- Cs3ReO4 (Imm2): r2SCAN+rVV10 calculated widest gap in the density of states around E_F 2.088 eV, calculated HOMO-LUMO energy gap ΔE_HL 2.088 eV
- HfRhNiSn (F-43m), (110) surface plane, slab thickness = 4.5 Å: DFT (PBEsol) surface energy σ 1.56 J m-2